First-principles data

* TiSi2C3 (space group P3m1), at 10 GPa: r2SCAN (remark: without LO-TO splitting) maximum zone-center phonon frequency (no LO-TO splitting) 882 cm-1
* SnC2N2Se2 (space group P-1), on the lattice of SnC2N2S2: r²SCAN+rVV10 (remark: without LO-TO splitting) maximum zone-center phonon frequency (no LO-TO splitting) 2147 cm-1
* Al5P2As2Sb (space group Imm2): PET-OMAD-S (machine-learned potential) V/N 23.0 Å³/atom
* Cd2Fe3Si (space group R-3m), +0.8% biaxial strain in the (0001) plane: r2SCAN V/N 14.9 Å³/atom
* WAgPtNi (space group I-4m2), on the lattice of WRhPtNi: r2SCAN calculated VBM–CBM gap 0.00 eV
* La3CuSnSe7 (space group P6_3), -1.2% biaxial strain in the (0001) plane: HISS calculated lowest direct band-gap energy E_dir 2.518 eV
* TaNb2Te6H3 (space group Cm): HSE06+D3(BJ) V/N 18.6 Å³/atom
* CsRb3AuICl2 (space group Pm): MACE-MPA-0+D3(BJ) (machine-learned potential) lowest Γ-point phonon frequency excluding acoustic modes (imaginary reported as negative) 21.25 cm-1
* FeIr2Rh2 (space group Cm): HSE06 (remark: not the ground state) density of electronic states g(E) within roughly 0.4 eV on either side of the Fermi level 0.560 states/eV per atom, spin polarization ratio near the Fermi energy 4.30 %, maximum atom-resolved spin moment 3.678 Bohr magnetons, energy relative to the composition-weighted average of FeIr4 and FeRh4 in their I4/m forms -7.894 meV/atom
* In4PAsSb2 (space group Pmm2): PET-OMat-S+D3(BJ) (machine-learned potential) θ_D from elastic constants 212.9 K
* Ni4ZnAl3 (space group P4/mmm): PBEsol bulk modulus B_0 172 GPa
* Zr2VFe3 (space group R-3m), at 12 GPa: r2SCAN (remark: doubtful) density of electronic states g(E) within roughly 0.2 eV on either side of the Fermi level 0.727 states/eV per atom, spin polarization ratio near the Fermi energy 22.54 %, maximum atom-resolved spin moment 2.092 Bohr magnetons